[DFT (PBEsol)] Hf2NiP [Amm2]: ΔHf = -1.03 eV/atom